Task: estimate the ωB97X-D3(BJ) result for gaseous P(SiH3)⁻ (doublet, anion of: (silyl)phosphorus).
Answer: P–Si separation 2.168 angstrom